HSE06 run on Rb4O8ICl3 [Imm2] finished: E_form = -0.72 eV atom⁻¹
r²SCAN run on SrAsH [P21/m] finished: E_form = -0.88 eV atom⁻¹
revTPSS run on ZnK4As2 [R-3m] finished: E_form = -0.44 eV atom⁻¹
HSE06 run on Ga2Sr5 [C2/c] (remark: doubtful: it includes the strain energy of another functional's geometry) finished: E_form = -0.23 eV atom⁻¹
optPBE-vdW run on NiCoFe [Pnma] (remark: doubtful: it includes the strain energy of another functional's geometry) finished: E_form = 0.03 eV atom⁻¹
LDA run on AlNi12As3 [P4/mmm] (remark: doubtful: it includes the strain energy of another functional's geometry) finished: E_form = -0.30 eV atom⁻¹
PET-OMat-S (machine-learned potential) run on BiTlRbCs [Imm2] finished: E_form = -0.27 eV atom⁻¹
SevenNet-0 (machine-learned potential) run on GaAl2Li3O6 [C2/m] finished: E_form = -2.50 eV atom⁻¹
LDA run on Ni2Fe2Mn [R-3m] (remark: doubtful: it includes the strain energy of another functional's geometry) finished: E_form = 0.28 eV atom⁻¹
HSE06 run on Sn2La4O [I4/mmm] (remark: doubtful: it includes the strain energy of another functional's geometry) finished: E_form = -1.43 eV atom⁻¹
HSE06 run on GaAl5In2Sb2As6 [Fmm2] finished: E_form = -0.45 eV atom⁻¹
PET-OMat-S (machine-learned potential) run on Au3Rb2CsAs2 [R-3m] finished: E_form = -0.52 eV atom⁻¹